Task: estimate the vdW-DF-cx result for antifluorite Mg2Ge (Fm-3m).
Answer: V/N 21.6 Å3/atom